DFT results

(101) face of alpha-cristobalite SiO<sub>2</sub> carrying 4.9 hydroxyls per square nanometre as single silanols, C atom (in C9H23HfN2O; bonded to 3 H and N; 3.9 Å above the adsorbate-free surface's top heavy atom) of the adsorbed product of the step O-Hf(NEtMe)3* + iPrOH → O-Hf(NEtMe)2(OiPr)* + HNEtMe (earlier: Hf(NEtMe)4 binds at O-H and loses NEtMe as HNEtMe), coverage 0.61 per nm²
functional: r2SCAN ΔSCF on r2SCAN+rVV10 geometries
remark: its lab check passed, but had no case like this; the product may have lower forms
E<sub>B</sub>(C 1s) (adsorbate-free surface E<sub>vac</sub> = 0, calibrated to one experimental line): 290.61 eV